According to r²SCAN, Au₃Si (space group Pm3̄m, #221) has an atomic volume of 17.1 Å³/atom.
At the SevenNet-l3i5 (machine-learned potential) level, FeCo₂In₄ (space group I4/mmm, #139) shows an atomic volume of 17.7 Å³/atom.
According to rVV10, SbN₂SeS (space group C2/m, #12) has an atomic volume of 24.6 Å³/atom.
At the GGA-PBEsol level, In3AlAs4 (space group R3m) (+1.6% uniaxial strain along [11-20]) shows an atomic volume of 27.0 Å³/atom.
At the GGA-PBEsol level, TaTiC2 (space group P-6m2) shows an atomic volume of 10.7 Å³/atom.
According to MACE-MPA-0 (machine-learned potential), CaTaNbO₆ (space group Cm, #8) has an atomic volume of 14.3 Å³/atom.
According to HISS+SOC, BaSbO₃ (space group R3̄, #148) (-2.25% biaxial strain in the (11-20) plane) has an atomic volume of 14.6 Å³/atom.
At the PET-OMAD-S (machine-learned potential) level, Hg₂GePbBi₄ (space group I4̄, #82) shows an atomic volume of 36.8 Å³/atom.